DFT results

With r2SCAN meta-GGA, we obtain for ZrTaCu (P4/nmm) a formation enthalpy of -0.05 eV per atom.

With r2SCAN meta-GGA, we obtain for Sr23CoNb4O32 (Cm) a mass per unit volume of 4.75 g/cm³, a decomposition energy ΔEd (compound minus competing phases) of 101 meV atom⁻¹ and an atomisation energy per atom of 5.61 eV per atom.

Calculations on BaEr2Te4 (Pnma) with r²SCAN+rVV10 yield a mass per unit volume of 6.75 g/cm³ and a decomposition energy ΔEd (compound minus competing phases) of -42 meV atom⁻¹.

Calculations on ordered CdTe₀.₂S₀.₈ (I4̄m2, #119) with r2SCAN meta-GGA yield a mass per unit volume of 5.00 g/cm³, a decomposition energy ΔEd (compound minus competing phases) of 24 meV atom⁻¹ and an atomisation energy per atom of 2.68 eV per atom.

Calculations on Mg₃TeO₆ (R3̄, #148) (start: r²SCAN) with GW (G₀W₀@r²SCAN) yield a calculated band gap of 6.49 eV.

Calculations on Gd2S3-type Y₂O₃ with the study of doping limits (r²SCAN, against HSE06's band edges) yield an n-type pinning energy below the CBM of -0.76 eV and a p-type Fermi level limit above Ev of 0.96 eV.

With r²SCAN+U, we obtain for Sr3V5O12 (Ia-3d) a largest atomic magnetic moment of 1.62 μB, a saturation magnetization of 0.32 T and a FM stabilisation energy against the most favourable competing order of 19 meV per magnetic atom.

Calculations on the (105) surface of La4GeSe3 (I4/mmm) with r2SCAN meta-GGA yield a work function Φ of 2.53 eV.

With r²SCAN+rVV10, we obtain for rhombohedral BiFeO₃ (R3c, #161) a formation enthalpy of -1.54 eV per atom.

With r²SCAN+rVV10, we obtain for ordered Ge₀.₄₃₇₅Si₀.₅₆₂₅ (P1, #1) a calculated minimum direct energy gap of 0.83 eV.

Calculations on Li₃Mg₅GeSb₃ (R3m, #160) with r2SCAN meta-GGA yield a calculated band gap of 1.06 eV.

Calculations on the (331) surface of Heusler MgNi2In (Fm-3m) (no spin) with r2SCAN meta-GGA yield a surface formation energy of 1.40 J m⁻².

In experiments on MnSiO3 (rhodonite, P-1), the density is 3.57 g/cm³ (natural mineral, may contain Ca). With r²SCAN+U, we obtain for MnSiO₃ (C2/c, #15) a mass per unit volume of 3.75 g/cm³ and a decomposition energy ΔEd (compound minus competing phases) of 5 meV atom⁻¹.

When Mg3Bi2 (P-3m1) is measured, the formation enthalpy is -155 kJ/mol (La2O3 type (D5_2), 298 K). Calculations on alpha-Mg₃Bi₂ (P3̄m1, #164) with r2SCAN meta-GGA yield a formation enthalpy of -0.32 eV per atom.

With r2SCAN meta-GGA, we obtain for Li3InO3 (P-31c) a net magnetization of 0.00 Bohr magnetons per atom.

Calculations on a (010)-oriented surface of CuCdGaS₃ (Cm, #8) (atoms: as cut, against: water) with HSE06, as a correction to r²SCAN+rVV10 yield an IP_HSE06 of 5.02 eV and an electron affinity (EA) from the HSE06 hybrid functional of 3.55 eV.

With rev-vdW-DF2, we obtain for TlBiO₃ (Pnma, #62) a mass per unit volume of 10.19 g/cm³ and a decomposition energy ΔEd (compound minus competing phases) of 36 meV atom⁻¹.

Calculations on the (110) surface of HfPd2 (I4/mmm) with the study of adsorption in the RPA (on RPBE's orbitals and structures) yield a RPA energy of atop CO relative to its most stable non-atop site of 0.26 eV.

With r²SCAN+rVV10, we obtain for LiAc₂Ge₃ (Fmmm, #69) a calculated band gap of 0.00 eV.

Calculations on ScInS₃ (I4₁/amd, #141) with r2SCAN meta-GGA yield a donor level depth EC − ED (hydrogenic model) of 81.1 meV, a donor Bohr radius of 6.56 Å and a static relative permittivity εr screening a point charge of 13.0.

With r2SCAN meta-GGA, we obtain for a (151)-oriented surface of TiNb₄C₄ (C2/m, #12) a work function Φ of 3.79 eV.

With r2SCAN meta-GGA, we obtain for a (100)-oriented surface of CaLa₂Sb₂ (P4/mbm, #127) (remark: on (100), next to Ca and La) a r2SCAN E_act for H₂O_ads dissociation of 0.05 eV, a dissociative chemisorption energy of H₂O with fragments on neighbouring sites at the r²SCAN level of -3.46 eV and a r2SCAN saddle-point energy for H₂O dissociation of -0.821 eV.

With r2SCAN meta-GGA, we obtain for CrNi₆Sn (P6̄m2, #187) a net magnetization of 0.09 Bohr magnetons per atom.

With r²SCAN, averaged at 300 K, over all directions, we obtain for ordered Mg₀.₇₅Zn₀.₂₅S (I4̄2m, #121) a mean hole effective mass mh* of 1.38 m_0.

With r²SCAN, harmonic, we obtain for PtGe2 (Pnnm) a min. optical phonon freq. at Γ (DFT-r2SCAN, neg. if imag.) of 80 1/cm, a r2SCAN wavenumber of the highest optical mode at Γ excluding the non-analytical term of 253 1/cm, a r2SCAN minimum phonon frequency ω_min over cell-doubling modes (< 0 if imaginary) of 46 1/cm, a frequency of the leading phonon instability in r²SCAN (negative, 0 if no mode is unstable) of 0 1/cm, a maximum phonon energy ħω_max (r²SCAN) of 253 1/cm and an average phonon frequency ⟨ω⟩ calculated with r2SCAN of 151 1/cm.

With GGA-PBEsol, we obtain for a (112)-oriented surface of ZrFeP (Pnma, #62) (spin-paired calculation) a surface formation energy of 2.33 J m⁻².

With r²SCAN+rVV10, we obtain for KAgHfTe₃ (P2₁/m, #11) a mass per unit volume of 6.47 g/cm³, a decomposition energy ΔEd (compound minus competing phases) of -39 meV atom⁻¹ and an atomisation energy per atom of 3.95 eV per atom.

Calculations on WMo₂O₈ (P3̄m1, #164) with r²SCAN+rVV10 yield a net magnetization of 0.00 Bohr magnetons per atom.

Calculations on a (301)-oriented surface of LuPt₈ (I4/mmm, #139) with the study of adsorption in BEEF-vdW (on RPBE's structures) yield a Bayesian error estimate σ for the adsorption energy of hydrogen (BEEF-vdW) of 0.07 eV, a Bayesian error estimate σ for the adsorption energy of sulfur (BEEF-vdW) of 0.31 eV and a BEEF-vdW ensemble standard deviation of E_ads(H) − E_ads(S) of 0.28 eV.

With r2SCAN meta-GGA, we obtain for a (010)-oriented surface of fergusonite LuNbO₄ an ionization potential of 7.90 eV.

Calculations on a (010)-oriented surface of Y₄Ga₂O (P2₁/m, #11) with r2SCAN meta-GGA yield a surface formation energy of 1.15 J m⁻².

Calculations on a (001)-oriented surface of Cu₂MgSnTe₄ (I4̄2m, #121) with r2SCAN meta-GGA (remark: may be polar) yield a surface formation energy of 0.74 J m⁻².